Simulation summary

| compound | system | functional | remark | surface energy per unit area (mean of both faces) [J m⁻²] | energy with respect to the bulk monoclinic (P21/c) phase [meV per cation] | absolute electrostatic potential energy difference between the vacuum regions on either side of the slab [eV] |
|---|---|---|---|---|---|---|
| unsupported 6-cation-layer HfO₂ (100) slab cleaved from the cubic Fm-3m phase | clean slab with symmetry constraints | LDA on r2SCAN+rVV10 geometries | not checked against measurements; keeps its phase only while its symmetry is held | 2.75 | 892.6 | 0.00 |